DFT results

| Compound | Symmetry | Case | Method | Remark | Result |
|---|---|---|---|---|---|
| monoclinic NiLiP2O7 | C2 | +1.6% isotropic strain within the (100) plane | PBEsol | - | volume 10 Å³/atom |
| trigonal Ga3AsBi2 | P3m1 | - | revPBE | - | theoretical band gap 0.0 eV |
| Cs2AgF4 | I4/mmm | - | optB88-vdW | doubtful: it includes the strain energy of another functional's geometry | formation energy -2.4 eV per atom |
| hcp Cu | - | -1% isotropic strain within the (0001) plane | PET-OMAD-S (machine-learned potential) | - | lowest zone-center optical phonon frequency (negative if imaginary) 101.7 cm-1 |